Computed values

[r2SCAN meta-GGA] NiRhH2 in R-3m: magnetic moment = 0.00 μB/atom
[r²SCAN+rVV10] PNS in I212121: magnetic moment = 0.00 μB/atom
[r2SCAN meta-GGA] rock-salt LuSe: magnetic moment = 0.00 μB/atom
[r2SCAN meta-GGA] Mn2Sc in Cmcm: magnetic moment = 0.02 μB/atom
[r²SCAN+D4] TiLi2S3 in C2/m: magnetic moment = 0.00 μB/atom
[r2SCAN meta-GGA] AuNa2KO2 in Pnnm: magnetic moment = 0.00 μB/atom
[BEEF-vdW] KBa4Zn2Al3Bi in P-6m2: magnetic moment = 0.00 μB/atom
[r2SCAN meta-GGA] Co4MgGe6 in I-42m: magnetic moment = 0.00 μB/atom